[r²SCAN] amorphous InGaZnO4 with one O atom replaced by N, charge 0, with N bonded to Ga at 1.92 Å, Zn at 1.94 Å, In at 2.20 Å (remark: a learned potential made the glass): Bader charge of that N = -1.19 e